Computed values

crystal & space group & system & method & calculated bandgap [eV] \\
\hline
BaBF4I & F-43m & on the lattice of SrBF4I & LAK & 5.58 \\